Crystal & System & Functional & Remark & Surface-normal component of the infrared intensity per cell [km/mol] \\
\hline
Si(100)-(2×1)-H phase with all dimers doubly occupied as H–Si–Si–H & band of the antisymmetric deformation of CH3 bonded to Si (6 modes per cell) at the reacting site after the step Si-H* + SiMe3Cl → Si-SiMe3* + HCl, 1.2 nm² cell & rev-vdW-DF2 & not checked against measurements; the product may have lower forms & 3.1 \\